Computed values

Ag1 Bi1 Tl3 (Amm2, orthorhombic) / DFT-r2SCAN / magnetic moment per atom: 0.00 μB/atom
Janus SnSeS / r2SCAN+rVV10 / ε(0): 14.9
Nb1 O7 P1 Zr1 (P-3, trigonal) / DFT-r2SCAN / heat of formation: -2.95 eV/atom
zinc-blende GaAs (F-43m) / DFT-r2SCAN / largest principal value of the r2SCAN BTE lattice thermal conductivity tensor at 300 K: 44.24 W/m·K / mean free path above which phonons carry half of the heat at 300 K (Boltzmann transport, r²SCAN): 181.4 nm / mean κ_lat at 300 K with no phonon–isotope scattering (r2SCAN phonon BTE): 45.27 W/m·K / 4-phonon to total scattering rate ratio for heat-carrying modes (phonon BTE, r2SCAN, 300 K): 10 % / lattice thermal conductivity along the a axis at 300 K from the Boltzmann transport equation with r2SCAN: 44.24 W/m·K / b-axis κl at T = 300 K obtained by solving the BTE with the r²SCAN functional: 44.24 W/m·K; vs experiment: thermal conductivity 0.455 W/(cm K) (zincblende, 300 K)